hydroxylated anatase TiO2 (001) facet with 4.7 singly coordinated OH groups per nm², O atom (in C3H9O3Ti; bonded to C and Ti, and to Ti of the surface) of the adsorbed product of the step O-H* + Ti(OMe)4 → O-Ti(OMe)3* + MeOH, coverage 0.78 × 10¹⁴ cm⁻²
functional: HSE06 ΔSCF on r2SCAN+rVV10 geometries
remark: not checked against measurements; the real surface's full reconstruction is left out; the product may have lower forms
core-level O 1s binding-energy shift (relative to O bonded to C and Ti in gaseous Ti(OMe)4): 0.38 eV

β-Si3N4 [P63/m], As on N's site, 6h N site, charge -2, As relaxed off the site
functional: HSE06 (partly with r2SCAN force constants) + T-matrix
remark: not checked against measurements; the defect's scattering is probably a little low; a charged defect's resonance can depend on the cell's size; this method makes the pure crystal's conductivity far too high
first (lowest) phonon-scattering resonance frequency, from phase shifts, whether sharp or broad: 3.4 THz

Ni3Si [Pm-3m], Mn on Ni's site
functional: PBEsol on r2SCAN geometries
remark: not checked against measurements
Mn impurity formation energy, referenced to bulk Mn and bulk Ni: 0.57 eV

CoSi2 [Fm-3m], silver atoms randomly occupying cobalt lattice sites, 2.9 defects per 100 lattice sites, i.e. 9% of the Co sublattice
functional: r2SCAN on PBEsol geometries
density of states at the Fermi level: 0.27 states/(eV atom)

amorphous oxide of In and Ga in the atomic ratio 1:2, O atom (bonded to 2 In and 2 Ga; 3.90 Å from the defect) at interstitial H (charge +1; as a hydroxyl; nearest metals Ga at 2.6 Å, Ga at 2.6 Å, Ga at 2.7 Å, Ga at 3.1 Å and In at 3.3 Å)
functional: HSE06 on r2SCAN geometries
remark: such values missed their lab check; a learned potential made the glass; includes a lasting rearrangement of the glass
C_Q(¹⁷O): 1.92 MHz

atomic H adsorbed on Ru(0001) precovered with 2.9 CH2CHCH2 per nm², 1.02 nm² cell
functional: r2SCAN+rVV10//rev-vdW-DF2
remark: the same calculation in rev-vdW-DF2 missed its lab check on clean surfaces
formation energy relative to H2(g): -0.72 eV
coverage-induced change in adsorption energy from the clean surface (positive if weaker): 0.01 eV

wurtzite GaN [P63mc], Mn–Zn defect pair (MnGa–ZnGa), charge -1, spin 2, about Cs symmetry, nucleus: Ga with 4 N at 1.92 to 1.95 Å, 3.2 Å from the atom with the most spin, mean of 2 alike
functional: DD-PBE0 on HSE06 geometries
e²qQ/h for ⁶⁹Ga: -4.28 MHz
integrated spin magnetization in the atom's Voronoi volume: 0.012 electrons

Ti5Si3 [P63/mcm], Cl–vacancy defect pair (Cl_i–V_Ti), Ti(6g) vacancy
functional: LAK + defect scattering theory
remark: not checked against measurements; only the initial slope, as a whole at.% may add far less
isotropic average of the dilute-limit defect resistivity per at.%: 80.4 μΩ cm per at.%

CH3CH2OH* → CH3CHOH* + H* on Ir(111) precovered with 2.9 PF3/nm², 1.03 nm² surface supercell
functional: RPBE//rev-vdW-DF2
remark: any barrier to entering the layer is left out
E_TS − E(gas-phase reactant): 0.85 eV

amorphous In-Ga-Zn oxide (In:Ga:Zn = 2:1:1), Zn atom (bonded to 5 O; 3.92 Å from the defect) at an O vacancy holding one H (charge -1; as H on metal; the missing O was bonded to 1 Ga and 2 Zn; nearest metals Zn at 1.6 Å, Ga at 1.6 Å, Zn at 2.6 Å, Zn at 2.7 Å and Zn at 3.4 Å)
functional: r²SCAN
remark: not checked against measurements; a learned potential made the glass; it may ionize in a larger cell; metals trap two of the electrons, and in HSE06 such forms are almost never as stable as charge +1; without the cell's charged background, about 0.2 eV higher per unit of positive charge; with the core hole its sign may differ
ΔE_B(Zn 1s, initial state) with respect to the pristine-film Zn average: -0.01 eV
initial-state Zn 1s core-level binding energy shift relative to the same atom in the defect-free structure: -0.03 eV

amorphous In-Ga-Zn-O (In:Ga:Zn = 1:2:1), Ga atom (with a share of the trapped electrons; neighbours O at 1.94, 2.01 and 2.07 Å; nearest metal Zn at 2.46 Å; 1.85 Å from the defect) at an O vacancy holding one H (charge -1; as H on metal; the missing O was bonded to 1 In, 1 Ga and 1 Zn; nearest metals Zn at 1.7 Å, Ga at 1.9 Å, In at 2.6 Å, Ga at 3.0 Å and Ga at 3.4 Å)
functional: r²SCAN
remark: a learned potential made the glass; it may ionize in a larger cell; metals trap two of the electrons, and in HSE06 such forms are almost never as stable as charge +1
excess s-electron population in the atomic sphere over that of the same atom in the absence of the defect: 0.24

monoclinic HfO2 [P21/c], Ca–N defect pair (CaHf–NO), lowest formation energy configuration for each q
functional: r²SCAN
remark: the supercell may bias an open shell's anisotropy; not checked against measurements
algebraically smallest eigenvalue of P_ij, the elastic dipole tensor, in the 0 charge state (positive if the crystal expands): 1.0 eV
middle principal value of the elastic dipole tensor P_ij at q = 0 (positive = expands the crystal): 11.3 eV
maximum eigenvalue of the elastic dipole tensor P_ij for q = 0 (positive = expansive): 19.5 eV

diamond (C), Tc on a lattice site (TcC), M_tot = 2 μ_B at q = +1, M_tot = 1 μ_B at q = 0
functional: DD-r2SCAN
(+1/0) thermodynamic transition level above the valence band edge: 1.42 eV
(+1/0) thermodynamic transition level below the conduction band edge: 4.16 eV

Au diffusion in the Cu bulk
functional: PBEsol
remark: the same calculation in r2SCAN missed its lab check
E_m(Au_Cu–V_Cu): 0.83 eV

ZB GaAs, Ga–Si defect pair (GaAs–SiAs), charge +1, spin 1, about Cs symmetry, nucleus: Si with 4 Ga at 2.36 to 2.45 Å, part of the defect, 4.05 Å from the atom with the most spin
functional: PBEsol on HSE06 geometries
remark: the ground state is unsure; a mean over unlike nuclei or directions; not a gapped ground state in this method; the isotropic part lacks core polarization
²⁹Si isotropic hf coupling (A_xx + A_yy + A_zz)/3: -0.53 MHz
²⁹Si dipolar hyperfine coupling T (A∥ = a_iso + 2T): 0.68 MHz

H-covered 3C-SiC(001) 2×1 surface, reaction NH2(g) + H* → NH3(g) (abstraction by a radical) at a surface Si atom, surface cell area 1.52 nm²
functional: transition-state theory on rev-vdW-DF2//r2SCAN+rVV10
remark: r2SCAN+rVV10 missed its lab check on barriers; a higher saddle may lie on the way; an electron probably moves on adsorption; other bonds change too; the surface has already gained unpaired spins
log₁₀ of the first-order rate constant for reaction from the adsorbed state, in s⁻¹, at 1100 °C: 10.1
log₁₀ of the first-order rate constant for reaction from the adsorbed state, in s⁻¹, at 1350 °C: 11.1
log₁₀ of the first-order rate constant for reaction from the adsorbed state, in s⁻¹, at 1600 °C: 11.8

SiO2/Si(111) stack, Si atom (bonded to 1 H at 1.47 Å and 3 O at 1.63 to 1.65 Å; 1.6 Å from the defect's centre; 2.6 Å into the amorphous SiO2 from the interface) at an O dangling bond (backed by one Si) (charge 0; spin moment 1 μB; 4.2 Å into the amorphous SiO2 from the interface) in a stack
functional: PBEsol ΔSCF on HSE06 geometries
remark: atoms' shifts narrowly missed their lab check; one small model of the interface; atoms move off their sites; the defect has rebonded away from its first site; the frozen core made Si's shifts 12% too large in test molecules; includes this model's interface dipole
initial-state component of the Si 2p binding-energy shift, referenced to the average peak position inside the pristine silicon: 1.17 eV
screening contribution to the Si 2p binding-energy shift with respect to the average inside the silicon without the defect: 2.01 eV

interstitial H near the Al2O3/InAs(001) interface, the InAs being In-terminated, 2.0 Å into the InAs from interface 2, the lower cation-terminated (001) face of InAs against Al2O3, bonded to 1 As at charge +1, bonded to 1 In at charge -1
functional: HSE06
remark: one site in one model; one charge is only metastable; this method missed its lab check; includes rebonding
vertical CTL from q = -1 to q = 0 with respect to the InAs VBM: -0.24 eV
relaxation energy after the vertical transition from charge -1 to 0: 0.70 eV
mass-weighted distortion ΔQ (0/-1): 9.9 amu^½ Å

reaction Ni(acac)2* → Ni(CH3C(O)CC(CH3)O)(acac)* + H* on Al/Ni-terminated NiAl(110) precovered with 4.9 C2H5 per nm², 1.64 nm² cell, acac: acetylacetonate
functional: RPBE//rev-vdW-DF2
remark: the reactant is unbound in this method, so this means little
activation energy from the adsorbed reactant: 4.39 eV

an α-In2Se3-type monolayer of Al2SSe2 (Se-Al-S-Al-Se from the bottom), relaxed from a polar start, fourfold metal below and sixfold above
functional: r2SCAN+rVV10
remark: not checked against measurements
Al–S separation, Al with coordination 4: 2.17 Å
Al–Se separation, Al with coordination 4: 2.42 Å
Al–Se separation, Al with coordination 6: 2.46 Å
Al–S separation, Al with coordination 6: 2.60 Å

initially bare Pd(111), after adsorbing 1.3 F per nm², reaction 1/2 F2(g) → F(surface), 0.79 nm² cell
functional: RPBE//r2SCAN+rVV10
remark: r2SCAN+rVV10 missed its lab check; its electronic state is in doubt; r2SCAN+rVV10's magnetism here may be an artefact
average ΔE of reaction over the coverage range from zero to the present coverage: -1.76 eV

substitutional W on the Ru site in amorphous Ru50Ta50, average over sites
functional: RPBE on r2SCAN geometries
remark: the same calculation in r2SCAN missed its lab check; a learned potential made the glass; only 1 site gave a value; sites were chosen for an easy hop of the host's atom
ΔE_a vs Ru self-diffusion, vacancy hop (barrier difference − binding): 0.02 eV

clean α-Al2O3(0001), Cl atom (in Cl2Si; bonded to Si, and to Al of the surface; Cl-Si 2.17 Å, Cl-surface Al 2.39 Å) of the adsorbed product of the step SiCl3* → SiCl2* + Cl* (earlier: Si2Cl6 dissociates at its bond to SiCl3; SiCl3 = trichlorosilyl), coverage 0.73 × 10¹⁴ cm⁻²
functional: PBEsol ΔSCF on r2SCAN+rVV10 geometries
remark: its lab check passed, but had no case like this; the product may have lower forms
Cl 2p3/2 core-level binding energy (CLBE, from the surface's pre-adsorption vacuum level, aligned to one measured peak): 205.88 eV

entrance-channel complex of the gas-phase TaBr5 + H2O2 → Ta(OOH)Br4 + HBr protolysis, singlet state
functional: ωB97M-V//ωB97X-D3(BJ)
remark: not checked against measurements
ΔH(298 K) relative to separated reactants: -68.4 kJ/mol